Simulation summary

Q: What does r2SCAN+rVV10 give for a 3-atom In cluster on bare wurtzite ZnO(10-10) (lowest flat-lying form)?
A: The r_min(In-In) within the cluster is 2.89 Å, the shortest adsorbate–O(surface) distance is 2.25 Å, the Σq_Bader over the cluster atoms is 1.19 e, the net spin magnetisation of the cluster by Hirshfeld partitioning is 0.5 Bohr magnetons and the adhesion energy relative to the free cluster frozen in its supported geometry (positive = bound) is 4.76 eV.